Calculated properties

Q: What does harmonic transition-state theory on RPBE//rev-vdW-DF2 give for surface decomposition of MoO2(acac)2* to MoO(acac)2* + O* on Mo(110) bearing 14.3 Zn adatoms per nm² (1.75 nm² cell, acac: acetylacetonate) (remark: may be too fast, as any rise to the separated fragments isn't counted; the reactant is unbound in this method, so this means little)?
A: The log10 of the forward rate constant in s⁻¹ (200 °C) is -10.0, the log10 of the forward rate constant in s⁻¹ (300 °C) is -6.1 and the log10 of the forward rate constant in s⁻¹ (400 °C) is -3.4.

Task: estimate the harmonic transition-state theory on RPBE//rev-vdW-DF2 result for the reaction Ir(EtCp)(CO)2* → Ir(CO)2* + (EtCp)* on Ir(111) precovered with 7.4 O per nm² (1.61 nm² cell) (remark: may be too fast, as any rise to the separated fragments isn't counted; the reactant is unbound in this method, so this means little).
Answer: log10 of the forward rate constant in s⁻¹ (200 °C) 8.1, log10 of the forward rate constant in s⁻¹ (300 °C) 9.0 and log10 of the forward rate constant in s⁻¹ (400 °C) 9.7

Task: estimate the harmonic transition-state theory on rev-vdW-DF2 result for RuCl2(CO)3(ads) → RuCl(CO)3(ads) + Cl(ads) on Ru(0001) at a B precoverage of 23.6 nm⁻² (slab cell with a surface area of 1.02 nm²) (remark: this method missed its lab check on clean surfaces' barriers; the surface itself rearranges; the layer has a lower arrangement that the search missed; the saddle has no imaginary mode on a rigid slab; the search may have missed a lower arrangement of the layer; may be too fast, as any rise to the separated fragments isn't counted; further bonds break past the saddle).
Answer: log10 of the forward rate constant in s⁻¹ (200 °C) 10.3, log10 of the forward rate constant in s⁻¹ (300 °C) 10.8 and log10 of the forward rate constant in s⁻¹ (400 °C) 11.1

Task: estimate the harmonic transition-state theory on r2SCAN+rVV10//rev-vdW-DF2 result for the reaction BOC(CF3)(CHC(CF3)(O))* → hfac* + B* on Rh(100) (hfac: hexafluoroacetylacetonate) (remark: the same calculation in rev-vdW-DF2 missed its lab check on barriers).
Answer: log10 of the forward rate constant in s⁻¹ (200 °C) 1.8, log10 of the forward rate constant in s⁻¹ (300 °C) 3.8, log10 of the forward rate constant in s⁻¹ (400 °C) 5.2 and log10 of the backward rate constant in s⁻¹ (300 °C, per site at unit coverages) 3.9